First-principles data

1. orthorhombic TiSiO4 (Cmmm): SCAN conduction-band effective mass 0.90 m_0
2. PdPt2SeS5, 2D slab: PBEsol (remark: doubtful) valence band maximum below the vacuum level 6.26 eV
3. rhombohedral ordered PbTe0.5S0.5(11-20) (R-3m), 6.5-Å-thick slab: PBE (remark: doubtful: it includes the strain energy of another functional's geometry) E_surf 0.44 J m-2
4. orthorhombic ordered CuIn0.5Al1.5 (Fmm2): WC (remark: doubtful: it includes the strain energy of another functional's geometry) formation energy -0.07 eV/atom
5. lacunar spinel Mo4GaS8(001) (F-43m), 9.7-Å-thick slab: LDA near-Fermi-level density of states (DOS, window half-width ≈ 0.2 eV) 0.461 states/eV per atom, highest spin magnetic moment among all atomic sites 0.000 μ_B
6. δ-WN(11-20), 5.7-Å-thick slab: r2SCAN E_surf 1.81 J m-2
7. CoCrS2Br2, neutral vacancy on the Co sublattice in a sheet, calculated in a cell of 36 atoms: HSE06 highest spin magnetic moment among all atomic sites 2.740 μ_B
8. hexagonal NaBaBi(10-10) (P-62m), 14.8-Å-thick slab: HSE06@PBE calculated minimum vertical band gap 0.815 eV
9. rhombohedral ordered In0.2Ga0.8Sb (R3m): PBEsol volume per atom 29.8 Å³ per atom
10. rhombohedral ordered FeSi0.75Ge0.25 (R3), neutral Si-on-Fe antisite defect (next to 6 Fe, 1 Ge and 6 Si), calculated in a cell of 32 atoms: r2SCAN mean radial shift ⟨Δr⟩ of the defect's first neighbours (negative if inward) 0.019 angstrom, largest atomic shift in the host crystal 0.196 angstrom
11. monoclinic PtPdGe2(010) (P2_1/m), 7.3-Å-thick slab: PBEsol mean nearest-neighbour (NN) spacing 2.461 angstrom, extent of the slab's atomic coordinates along the surface normal 5.566 angstrom, shortest interatomic distance d_min 2.425 angstrom
12. monoclinic Hg2ZnTe3 (C2), Cd-for-Hg substitution, 1 of 8 replaced: r2SCAN substitution energy E_sub -0.48 eV